First-principles data

optB88-vdW//rev-vdW-DF2 run on CH3O/Ir(111) (methylcyclopentadienyl precoverage 1.9 nm⁻²), lateral cell area: 1.61 nm² (remark: the same calculation in rev-vdW-DF2 missed its lab check on clean surfaces; the clean surface's cell may differ in width) finished: change in adsorption energy from the clean surface (positive if weaker) = -0.05 eV
r2SCAN+rVV10//rev-vdW-DF2 run on AlCl3 adsorbed on Al-terminated θ-CuAl2(001) precovered with 2.2 hfac per nm², 1.83 nm² cell, hfac: hexafluoroacetylacetonate (remark: the same calculation in rev-vdW-DF2 missed its lab check on clean surfaces; the layer rearranges into a lower form than its reference; the search may have missed a lower arrangement of the layer; the clean surface's cell may differ in width) finished: change in adsorption energy from the clean surface (positive if weaker) = 0.35 eV
RPBE//rev-vdW-DF2 run on AlI3 adsorbed on Al/Ni-terminated NiAl(110) precovered with 3.2 CH2CHCH2 per nm², 0.94 nm² cell (remark: the same calculation in rev-vdW-DF2 missed its lab check on clean surfaces; the layer rearranges into a higher form than its reference, and a lower one may exist; it may split as it lands) finished: change in adsorption energy from the clean surface (positive if weaker) = 1.16 eV
optB88-vdW//rev-vdW-DF2 run on Al(CH3)3 adsorbed on Al-terminated RuAl(100) precovered with 14.9 F per nm², 1.07 nm² cell (remark: the same calculation in rev-vdW-DF2 missed its lab check on clean surfaces; the surface itself rearranges; it binds differently on the clean surface) finished: change in adsorption energy from the clean surface (positive if weaker) = 0.52 eV
RPBE//rev-vdW-DF2 run on MoOF4 on Mo(110) with 10.7 preadsorbed O atoms per nm², lateral cell area: 1.12 nm² (remark: the same calculation in rev-vdW-DF2 missed its lab check on clean surfaces; the layer rearranges into a higher form than its reference, and a lower one may exist; an adsorbed state may be short-lived; it may split as it lands; the layer has a lower arrangement that the search missed) finished: change in adsorption energy from the clean surface (positive if weaker) = 2.16 eV
r2SCAN+rVV10//rev-vdW-DF2 run on AlCl3 adsorbed on Al-terminated Al3Ta(110) precovered with 8.6 CH3O per nm², 1.4 nm² cell (remark: the same calculation in rev-vdW-DF2 missed its lab check on clean surfaces; the surface itself rearranges; the layer rearranges into a lower form than its reference; it may split as it lands; it binds differently on the clean surface) finished: change in adsorption energy from the clean surface (positive if weaker) = 1.84 eV
optB88-vdW//rev-vdW-DF2 run on CH3OH/Ru(0001) (methylcyclopentadienyl precoverage 1.9 nm⁻²), lateral cell area: 1.59 nm² (remark: the same calculation in rev-vdW-DF2 missed its lab check on clean surfaces; the clean surface's cell may differ in width) finished: change in adsorption energy from the clean surface (positive if weaker) = 0.14 eV
RPBE//rev-vdW-DF2 run on NH3/Rh(211) (methylcyclopentadienyl precoverage 1.7 nm⁻²), lateral cell area: 1.78 nm² (remark: the same calculation in rev-vdW-DF2 missed its lab check on clean surfaces; the layer has a lower arrangement that the search missed; the clean surface's cell may differ in width) finished: change in adsorption energy from the clean surface (positive if weaker) = 0.16 eV
rev-vdW-DF2 run on AlH3(N(CH3)3) adsorbed on Al/Co-terminated CoAl(110) precovered with 6.6 CO per nm², 0.91 nm² cell (remark: this method missed its lab check on clean surfaces; it may split as it lands) finished: change in adsorption energy from the clean surface (positive if weaker) = 0.47 eV
RPBE//rev-vdW-DF2 run on RhCl on the Si-terminated RhSi(011) surface (MnP type, axes b < a < c) with a precoverage of 7.6 Cl per nm², lateral cell area: 1.58 nm² (remark: the same calculation in rev-vdW-DF2 missed its lab check on clean surfaces; the surface itself rearranges; the layer rearranges into a higher form than its reference, and a lower one may exist; an adsorbed state may be short-lived) finished: change in adsorption energy from the clean surface (positive if weaker) = 1.46 eV
optB88-vdW//rev-vdW-DF2 run on MoI4 adsorbed on Si-terminated Mo3Si(110) precovered with 17.7 Si per nm², 1.35 nm² cell (remark: the same calculation in rev-vdW-DF2 missed its lab check on clean surfaces; the surface itself rearranges; it may split as it lands; the search may have missed a lower arrangement of the layer) finished: change in adsorption energy from the clean surface (positive if weaker) = 0.68 eV
RPBE//rev-vdW-DF2 run on Co(EtCp)2 adsorbed on Si-terminated CoSi2(111) precovered with 2.0 (EtCp) per nm², lateral cell area: 1.49 nm² (remark: the same calculation in rev-vdW-DF2 missed its lab check on clean surfaces; includes a transfer of charge that depends on the cell, and is probably overstated; the search may have missed a lower arrangement of the layer) finished: change in adsorption energy from the clean surface (positive if weaker) = 0.93 eV
rev-vdW-DF2 run on TaCl5 on the Si-terminated (10-12) surface of TaSi2 precovered with 13.8 H/nm², lateral cell area: 1.53 nm² (remark: this method missed its lab check on clean surfaces; the clean surface was searched harder than the layer; it binds differently on the clean surface) finished: change in adsorption energy from the clean surface (positive if weaker) = 0.87 eV
RPBE//rev-vdW-DF2 run on SiHI2 adsorbed on Si-terminated tetragonal MoSi2(112) precovered with 8.1 Cl per nm², 1.24 nm² cell (remark: the same calculation in rev-vdW-DF2 missed its lab check on clean surfaces; the surface itself rearranges; the layer rearranges into a higher form than its reference, and a lower one may exist; an adsorbed state may be short-lived; the layer has a lower arrangement that the search missed; may include a further rebuilding of the surface) finished: change in adsorption energy from the clean surface (positive if weaker) = 2.30 eV
r2SCAN+rVV10//rev-vdW-DF2 run on Si3H8_ad on the CoSi(100) facet terminated by both Co and Si and already bearing CH2CHCH2 at a surface density of 3.4 nm⁻², lateral cell area: 1.17 nm² (remark: the same calculation in rev-vdW-DF2 missed its lab check on clean surfaces; the layer rearranges into a higher form than its reference, and a lower one may exist; it may split as it lands; an adsorbate has partly split; an adsorbed state may be short-lived; the slab's lower magnetic state isn't used) finished: change in adsorption energy from the clean surface (positive if weaker) = 1.95 eV
r2SCAN+rVV10//rev-vdW-DF2 run on Al(CH3)2Cl adsorbed on Al/Sc-terminated Al3Sc(111) precovered with 16.4 Al per nm², 1.16 nm² cell (remark: the same calculation in rev-vdW-DF2 missed its lab check on clean surfaces; the surface itself rearranges; an adsorbed state may be short-lived; it binds differently on the clean surface) finished: change in adsorption energy from the clean surface (positive if weaker) = 0.12 eV